Q: What does r²SCAN+rVV10 give for the (101) face of tetragonal Ga₃(BN₄O₁₂)(NO₂)₄(NO₃)₁₂ (I4̄) (remark: may be polar)?
A: The surface energy is 0.26 J/m².

Task: estimate the r2SCAN meta-GGA result for the (212̄) face of triclinic Sr₃Al₃N₅ (P1̄).
Answer: surface energy 1.19 J/m²

Q: What does r2SCAN meta-GGA give for the (110) face of AuCu3-type YSn₃?
A: The surface energy is 0.50 J/m².

Task: estimate the r2SCAN meta-GGA result for the (021) face of orthorhombic TiFe₅ (Cmmm).
Answer: surface energy 2.54 J/m²

Q: What does r2SCAN meta-GGA give for the (101) surface of MgNi4Zn8 (I4/mmm) (no spin)?
A: The surface energy is 1.49 J/m².

Q: What does r2SCAN meta-GGA give for the (116) face of orthorhombic Mg₂Rh₃P₃ (Immm)?
A: The surface energy is 1.02 J/m².

Q: What does r2SCAN meta-GGA give for the (101) face of tetragonal ScZr₂Bi (I4̄)?
A: The surface energy is 1.22 J/m².

Task: estimate the r²SCAN+rVV10 result for the (101̄) face of monoclinic AgTe₂ (C2/m).
Answer: surface energy 0.40 J/m²

Task: estimate the r²SCAN+rVV10 result for the (110) face of tetragonal CuInI₄ (I4̄).
Answer: surface energy 0.36 J/m²

Task: estimate the r²SCAN+rVV10 result for the (110) face of tetragonal AgCdAlTe₃ (I4̄2d).
Answer: surface energy 0.41 J/m²

Q: What does r²SCAN+rVV10 give for the (310) face of orthorhombic Cd₂BeTe₃ (Cmc2₁)?
A: The surface energy is 0.38 J/m².

Q: What does r2SCAN meta-GGA give for the (111) face of tetragonal HoFe₄Al₈ (I4/mmm)?
A: The surface energy is 1.81 J/m².

Task: estimate the r²SCAN+rVV10 result for the (100) face of monoclinic PdSnSe₂ (C2/m).
Answer: surface energy 0.25 J/m²

Task: estimate the r2SCAN meta-GGA result for the (11̄0) face of triclinic Na₄BaTi₂Si₁₀B₂O₃₀ (P1̄).
Answer: surface energy 1.30 J/m²

Q: What does r2SCAN meta-GGA give for the (111) face of orthorhombic Mn₅Ir (Cmmm)?
A: The surface energy is 2.02 J/m².

Task: estimate the r2SCAN meta-GGA result for the (130) face of tetragonal CaCr₄C₄ (I4/m).
Answer: surface energy 1.65 J/m²

Q: What does r²SCAN+rVV10 give for the (010) face of orthorhombic Ba₃MgTl (Pmc2₁)?
A: The surface energy is 0.46 J/m².

Task: estimate the r2SCAN meta-GGA result for the (001) surface of SrGa2As2 (P2/m).
Answer: surface energy 0.49 J/m²

Q: What does r2SCAN meta-GGA give for the (131̄) face of monoclinic Zr₂Ni₇ (C2/m) (no spin)?
A: The surface energy is 2.45 J/m².

Task: estimate the r²SCAN+rVV10 result for the (131) face of orthorhombic Sc₄SeS₂ (Cmcm).
Answer: surface energy 1.08 J/m²

Task: estimate the r2SCAN meta-GGA result for the (112̄0) face of hexagonal BaAg₅ (P6/mmm).
Answer: surface energy 0.77 J/m²

Q: What does r²SCAN+rVV10 give for the (201̄) face of monoclinic Sc₅SbTe₅ (C2/m)?
A: The surface energy is 0.60 J/m².

Q: What does r²SCAN+rVV10 give for the (101̄) face of β-Ba₂TiO₄?
A: The surface energy is 0.84 J/m².

Task: estimate the r2SCAN meta-GGA result for the (010) face of orthorhombic TaNi₅ (Cmmm) (no spin).
Answer: surface energy 2.29 J/m²

Q: What does r2SCAN meta-GGA give for the (110) surface of CaYAlO4 (I4mm)?
A: The surface energy is 1.48 J/m².

Task: estimate the r²SCAN+rVV10 result for the (201) face of orthorhombic Sc₄Bi₃Te (Cmmm).
Answer: surface energy 0.61 J/m²

Q: What does r2SCAN meta-GGA give for the (321) surface of YMg8Cu4 (I4/mmm)?
A: The surface energy is 1.01 J/m².

Task: estimate the rev-vdW-DF2 result for the (101̄) face of monoclinic NbSe₅ (C2/m).
Answer: surface energy 0.35 J/m²

Q: What does r2SCAN meta-GGA give for the (021) face of monoclinic AuSi₁₅C₁₆ (Cm) (remark: may be polar)?
A: The surface energy is 2.44 J/m².

Q: What does r2SCAN meta-GGA give for the (100) face of monoclinic Bi₈MnAl₇(BO₃)₁₆ (C2) (remark: perhaps lowered by a distortion)?
A: The surface energy is 0.88 J/m².

Task: estimate the r2SCAN meta-GGA result for the (102) face of tetragonal Pr₄Cu₃Bi₈ (P4̄m2).
Answer: surface energy 0.68 J/m²

Q: What does r2SCAN meta-GGA give for the (111) face of cubic Ca₆TaO₈ (Fm3̄m)?
A: The surface energy is 0.74 J/m².